Computed values

* Ir3Mg2Ge (Cmmm, orthorhombic): anisotropic Eliashberg theory in PBEsol T_c obtained by solving the anisotropic Eliashberg equations 0.0 K
* BaCa2PtAu3 (Imm2): anisotropic Eliashberg theory in PBEsol T_c obtained by solving the anisotropic Eliashberg equations 0.0 K
* CrB-type HfAl (Cmcm): anisotropic Eliashberg theory in PBEsol T_c obtained by solving the anisotropic Eliashberg equations 0.6 K
* TlAg2Sb (P-6m2, hexagonal): anisotropic Eliashberg theory in PBEsol T_c obtained by solving the anisotropic Eliashberg equations 0.8 K
* Ti2Os (Cmcm): anisotropic Eliashberg theory in PBEsol T_c obtained by solving the anisotropic Eliashberg equations 1.7 K
* La2N (R-3m, rhombohedral): anisotropic Eliashberg theory in PBEsol T_c obtained by solving the anisotropic Eliashberg equations 2.0 K
* CaRhBN (P4/nmm): anisotropic Eliashberg theory in PBEsol T_c obtained by solving the anisotropic Eliashberg equations 1.7 K
* BeCu (P213, cubic): anisotropic Eliashberg theory in PBEsol T_c obtained by solving the anisotropic Eliashberg equations 5.4 K
* HgPdBa2 (Fm-3m, cubic): anisotropic Eliashberg theory in PBEsol T_c obtained by solving the anisotropic Eliashberg equations 1.3 K
* In2La5Ca (I4/mmm, tetragonal): anisotropic Eliashberg theory in PBEsol T_c obtained by solving the anisotropic Eliashberg equations 6.1 K
* InTaS2 (P-6m2): anisotropic Eliashberg theory in PBEsol T_c obtained by solving the anisotropic Eliashberg equations 0.8 K
* LaRu2Si2 (I4/mmm): anisotropic Eliashberg theory in PBEsol T_c obtained by solving the anisotropic Eliashberg equations 0.0 K